We ran HSE on Ba4PbBr10 (I4/m) and found that its volume per atom is 37.3 Å3/atom.